Computed values

Task: estimate the DFT-PBEsol result for neutral N in an interstitial position in Al2 In1 Ir3 (P4/mmm) (24-atom supercell, referenced to the pure elements).
Answer: formation energy 2.87 eV

Q: What does r2SCAN+D3(BJ) give for a freestanding sheet of Bi1 Si1 Te3 (R-3) (3-layer stack)?
A: The hole mass (harmonic mean over directions) is 0.789 m_e.

Task: estimate the DFT (r2SCAN) result for At3 Cs1 K2(10-10) (P-3m1) (film 9.0 angstroms in thickness).
Answer: ionization energy 4.67 eV

Task: estimate the N12 result for Sb substituting for Te (site 1 of 2) in Li2In2STe3 (C2) (1 in 12).
Answer: net spin moment of the cell 1.001 μB and largest spin moment on one atom 0.246 μB

Task: estimate the DFT (LDA) result for As1 Ca1 N1 Ni1(1 0 0) (P4/nmm) (film 7.3 angstroms in thickness) (remark: doubtful: it includes the strain energy of another functional's geometry).
Answer: surface energy 1.39 J/m²

Task: estimate the WC result for a neutral Cl monovacancy in Cl6 Li2 Rb1 Y1 (R-3) (supercell of 40 atoms).
Answer: net spin moment of the cell 1 μB and largest spin moment on one atom 0.498 μB

Q: What does rev-vdW-DF2 give for Hf1 S2 Te4 Zr2 (Cm)?
A: The volume is 27.8 Å³ per atom.

Task: estimate the DFT-PBEsol result for Sr-site Ba in Al9 Sr1 Y2 (R-3m) (on 1 of 4 sublattice sites).
Answer: density of states within about 0.4 eV of the Fermi level 0.448 states/eV per atom

Task: estimate the r2SCAN+D3(BJ) result for Sc3ZrO6 (P21/m).
Answer: density of states within about 0.4 eV of the Fermi level 0.093 states/eV per atom

Q: What does DFT (r2SCAN) give for the (10-11) surface of CoPt2Cu2 (R-3m) (9.2 Å film)?
A: The density of states within about 0.2 eV of the Fermi level is 0.677 states/eV per atom, the spin polarisation near the Fermi level is -42.23 % and the largest spin moment on one atom is 2.227 μB.

Q: What does DFT-PBEsol give for Mg5 S2 Se2 Te1 (Cm)?
A: The hole mass (harmonic mean over directions) is 0.746 m_e and the energy of mixing from Mg5Se4Te and Mg5S4Te in the I4/m structure is 4.878 meV/atom.

Task: estimate the DFT-PBEsol result for the (110) surface of ScNbO4 (C2/m) (11.1 Å film).
Answer: ionization energy 7.02 eV

Task: estimate the r2SCAN+D3(BJ)-ATM result for I1 Mg2 S2 Te5 Zn6 (Cm) (distant pair) (remark: doubtful: it includes the strain energy of another functional's geometry).
Answer: interaction energy of the pair (negative for attraction) -0.845 eV

Q: What does DFT-PBEsol give for a neutral As monovacancy (5-fold site) in neptunium diarsenide (NpAs2) (P4/nmm) (supercell of 24 atoms)?
A: The density of states within about 0.4 eV of the Fermi level is 2.033 states/eV per atom, the spin polarisation near the Fermi level is 81.38 %, the net spin moment of the cell is 25.2 μB and the largest spin moment on one atom is 3.050 μB.

Task: estimate the DFT-PBEsol result for the (110) surface of Rb2KRhF6 (Fm-3m) (9.4 Å film).
Answer: surface energy 0.35 J/m²

Task: estimate the PET-MAD-S 1.6 (machine-learned potential) result for Al1 N2 Sc1(0 0 1) (P4/nmm) (film 8.4 angstroms in thickness).
Answer: surface energy 1.09 J/m²

Q: What does DFT-PBEsol give for H substituting for O (3-fold site) in LuSeO3F (P21/m) (1 in 12) (remark: doubtful: the cell isn't fully relaxed)?
A: The net spin moment of the cell is 1 μB and the largest spin moment on one atom is 0.169 μB.

Task: estimate the hybrid DFT (HSE06) result for a neutral Rb vacancy (8-fold site) in Rb3PtH5 (P4/mbm) (36-atom cell, from the pure elements) (remark: doubtful: it includes the strain energy of another functional's geometry).
Answer: formation energy 3.52 eV

Q: What does BEEF-vdW give for a freestanding sheet of Br6 Mn2 Pb1?
A: The ionization energy is 6.56 eV.

Task: estimate the DFT (r2SCAN) result for a neutral Cl monovacancy in Cl1 Cs1 F2 (C2/m) (supercell of 32 atoms).
Answer: calculated widest gap near the Fermi level 4.201 eV and calculated gap between filled and empty levels 0.000 eV

Q: What does r2SCAN+rVV10 give for Zn-site Al (site 3 of 4) in Mg3 Se7 Zn4 (R3m) (x_Al = 8.33%) (remark: doubtful)?
A: The calculated widest gap near the Fermi level is 1.853 eV.

Q: What does PET-OMat-S (machine-learned potential) give for Ir1 Pt1 W2 (P4/mmm)?
A: The elastic constant C44 is 192.9 GPa, the Poisson's ratio (Hill average) is 0.271, the longitudinal speed of sound in a polycrystal is 5.019 km/s, the transverse speed of sound in a polycrystal is 2.812 km/s and the elastic Debye temperature is 374.6 K.

Task: estimate the DD-r2SCANH result for In-site Mg in Ca1 F6 Ga1 In1 (P312) (x_Mg = 25%) (remark: doubtful: the result may have an error that comes from the set-up or the analysis).
Answer: largest spin moment on one atom 0.180 μB

Q: What does HISS give for Hf2 Ru1 Si2(0 1 0) (C2/m) (film 8.0 angstroms in thickness)?
A: The density of states within about 0.2 eV of the Fermi level is 0.459 states/eV per atom.